r2SCAN predicts that Ni2NbSn (Fm-3m) has a formation energy of -0.20 eV per atom.

r2SCAN predicts that N3H12RbSn4Cl12 (#1) has a formation energy of -0.95 eV per atom.

r2SCAN predicts that Nb2LaO6 (#51) has a formation energy of -3.19 eV per atom.

r2SCAN+rVV10 predicts that Hf15N16 (#229) has a formation energy of -1.97 eV per atom.

r2SCAN gives CoMo2As3 (#62) a formation energy of -0.22 eV per atom.

r2SCAN+rVV10 predicts that SnCdCu2Po4 (#121) has a formation energy of -0.03 eV per atom.

r2SCAN+rVV10 predicts that IrSbP (#4) has a formation energy of -0.56 eV per atom.

r2SCAN predicts that Sr3B2O6 (#167) has a formation energy of -3.10 eV per atom.

r2SCAN predicts that Ti8ScO6 (#10) has a formation energy of -2.36 eV per atom.

r2SCAN predicts that CdCu22Eu6 (#225) has a formation energy of -0.09 eV per atom.

r2SCAN+D4 gives SbPSeS2 (#14) a formation energy of -0.22 eV per atom.

r2SCAN gives Ta3O (C2/m) a formation energy of -0.97 eV per atom.

r2SCAN+rVV10 predicts that CuAlBPN4 (I-4) has a formation energy of -0.85 eV per atom.

r2SCAN+rVV10 predicts that Hg2H3F3O2 (#4) has a formation energy of -1.26 eV per atom.

r2SCAN+rVV10 gives SnMg2PbAg4S8 (#81) a formation energy of -0.58 eV per atom.

r2SCAN+rVV10 predicts that Cu6AgCa7O12Cl4 (#38) has a formation energy of -2.00 eV per atom.

r2SCAN+rVV10 gives Cu6TeS2 (#1) a formation energy of -0.09 eV per atom.

r2SCAN+rVV10 gives CuAl21S32 (P-4m2) a formation energy of -1.24 eV per atom.

r2SCAN+rVV10 gives Cs2S6O19 (#2) a formation energy of -1.46 eV per atom.

r2SCAN0 gives rutile GeO2 (#136) a formation energy of -1.86 eV per atom. Experiment gives it a formation enthalpy of -580 kJ/mol (tetragonal, 298 K).

r2SCAN+rVV10 gives BiAlO3 (P21/c) a formation energy of -2.29 eV per atom.

r2SCAN+rVV10 gives ThBi2O4I2 (#139) a formation energy of -2.12 eV per atom.

r2SCAN+rVV10 gives Mo3SiAs3 (P63/m) a formation energy of -0.23 eV per atom.

r2SCAN predicts that NaRh4Ga2Bi2 (P4/mmm) has a formation energy of -0.44 eV per atom.

HSE06 gives CrIn2FeO6 (#146) a formation energy of -1.79 eV per atom.

r2SCAN gives CsB4O6 (R-3) a formation energy of -2.44 eV per atom.

r2SCAN gives Sn4SbTe2 (#166) (no spin) a formation energy of -0.11 eV per atom.

r2SCAN predicts that W3Ni4Pd5 (Pmmm) has a formation energy of -0.02 eV per atom.

r2SCAN+rVV10 gives SnPbTe2 (#83) a formation energy of -0.26 eV per atom.

HSE06 predicts that Zn2NH2F3 (#63) has a formation energy of -1.54 eV per atom.

r2SCAN predicts that BiNi11Zr36N12 (#25) has a formation energy of -1.03 eV per atom.

r2SCAN predicts that In5Pt3 (#166) has a formation energy of -0.59 eV per atom.